## Ca2BN2H (space group Pnma)
DFT (r2SCAN) results
incompressibility: 72 GPa

## Mg2HfTiRh4 (space group P4/mmm)
DFT (r2SCAN) results
incompressibility: 175 GPa